Computed values

Task: estimate the r²SCAN+rVV10 result for a bilayer of α-In2Se3-type Ga2S3 (fourfold side down) midway between AbBcA BaAcB and AbBcA CbBaC stacking (sites lettered from the bottom, anions in capitals) (remark: not checked against measurements).
Answer: energy relative to AbBcA BaAcB stacking 15.56 meV per unit cell, interlayer spacing between the facing atomic planes 3.286 Å and electrostatic potential step (vacuum above minus below) -3153.0 mV